Simulation summary

compound, system, theory, quadrupole coupling eQVzz/h of ⁶⁷Zn [MHz], net spin on the atom (in its Voronoi cell) [electrons]
ZnO, "nearest-neighbor V(Zn)–Al(Zn) pair, charge +1, spin 1, about Cs symmetry, nucleus: Zn with 4 O at 1.94 to 2.00 Å, 2.0 Å from the atom with the most spin, mean of 2 alike, the lower in isotropic coupling's size of 2 such", PBEsol on HSE06 geometries, 11.4, 0.016